compound, case, theory, remark, result
"initially bare monoclinic HfO2(-111), then modified (O replaced by 2 Cl: 0.8 per nm²)", "recoil ejection of HfCl from the surface, kick along the outward normal to the group HfCl as a whole with ligands that it shared with its neighbours, which has 5 Hf-O, 1 Hf-Cl and 1 Cl-Hf bonds to the surface and whose Hf lies 1.77 Å below the highest atom, 1.31 nm² cell at 0 K, one trajectory after a recoil of 19.6 eV, the departing fragment being the kicked atoms with any ligands that hung on them, less any that have broken away", r²SCAN molecular dynamics, "may be off, as the trajectory didn't conserve energy well", restoring (binding) force on the ejecting fragment at 150.36 fs -7.70 eV/Å; restoring (binding) force on the ejecting fragment at 199.95 fs -0.80 eV/Å; restoring (binding) force on the ejecting fragment at 243.04 fs 1.29 eV/Å; restoring (binding) force on the ejecting fragment at 290.26 fs 3.32 eV/Å; restoring (binding) force on the ejecting fragment at 348.41 fs -10.23 eV/Å
"(001) surface of monoclinic ZrO2, bare and reconstructed", "recoil ejection of Zr from the surface, kick along the outward normal to the Zr atom, which has 5 Zr-O bonds to the surface and lies 0.92 Å below the highest atom, 1.07 nm² cell at 0 K, one trajectory after a recoil of 12.57 eV, the departing fragment being the kicked atoms with any ligands that hung on them, less any that have broken away", r²SCAN molecular dynamics, "may be off, as the trajectory didn't conserve energy well", restoring (binding) force on the ejecting fragment at 110.25 fs 2.88 eV/Å; restoring (binding) force on the ejecting fragment at 140.15 fs 4.45 eV/Å; restoring (binding) force on the ejecting fragment at 174.64 fs 2.42 eV/Å; restoring (binding) force on the ejecting fragment at 220.82 fs 1.86 eV/Å
"α-Al2O3(0001) (initially bare) modified by replacing O with 2 Cl, 5.1 nm⁻²", "recoil ejection of AlCl2 from the surface, outward normal recoil of the entire AlCl2 group, E = 4.294 eV (2 Al-Cl bonds to the substrate, Al depth 1.59 Å from the topmost atom), 1.37 nm² lateral cell, 0 K, 1 trajectory, ejected fragment = kicked atoms + ligands carried along − any that split off", r²SCAN molecular dynamics, "may be off, as the trajectory didn't conserve energy well", restoring (binding) force on the ejecting fragment at 20.04 fs 2.65 eV/Å; restoring (binding) force on the ejecting fragment at 41.04 fs 3.17 eV/Å; restoring (binding) force on the ejecting fragment at 74.04 fs 2.43 eV/Å
"copper (110) (clean starting surface, added chlorine coverage 8.4 nm⁻²)", "recoil ejection of Cu from the surface, kick along the outward normal to the Cu atom, which has 7 Cu-Cu and 2 Cu-Cl bonds to the surface and lies 1.82 Å below the highest atom, 0.72 nm² cell at 0 K, one trajectory after a recoil of 6.24 eV, the departing fragment being the kicked atoms with any ligands that hung on them, less any that have broken away", r²SCAN molecular dynamics, -, restoring (binding) force on the ejecting fragment at 13.57 fs 1.97 eV/Å; restoring (binding) force on the ejecting fragment at 24.92 fs 1.39 eV/Å; restoring (binding) force on the ejecting fragment at 39.51 fs 0.71 eV/Å; restoring (binding) force on the ejecting fragment at 52.2 fs 1.05 eV/Å; restoring (binding) force on the ejecting fragment at 68.5 fs 1.47 eV/Å; restoring (binding) force on the ejecting fragment at 86.95 fs 1.77 eV/Å